{"compound": "Tc2PdAl2", "space_group": "I4/mmm", "method": "GGA-PBE", "density [g/cm³]": 8.33, "energy above competing phases [meV/atom]": 22, "cohesive energy [eV/atom]": 5.46, "states at Fermi level [per eV per atom]": 0.46}
{"compound": "TiMnGe", "space_group": "Pnma", "method": "r2SCAN meta-GGA", "density [g/cm³]": 6.42, "energy above competing phases [meV/atom]": 30, "cohesive energy [eV/atom]": 4.48, "states at Fermi level [per eV per atom]": 0.22}
{"compound": "bismuth pentafluoride", "space_group": "I4/m", "method": "r2SCAN meta-GGA", "density [g/cm³]": 5.62, "energy above competing phases [meV/atom]": -117, "cohesive energy [eV/atom]": 3.05, "experiment": "density = 5400 kg/m³ (298 K)"}
{"compound": "Hg3Tl", "space_group": "Pm-3m", "method": "r2SCAN meta-GGA", "density [g/cm³]": 12.21, "energy above competing phases [meV/atom]": -8, "states at Fermi level [per eV per atom]": 0.28}